Calculated properties

A N interstitial in α-Bi2Te3 was studied in r2SCAN+rVV10, where its shortest N–Te bond length, q = 0 equals 2.00 angstrom and its shortest N–Te bond length, q = -1 equals 2.06 angstrom.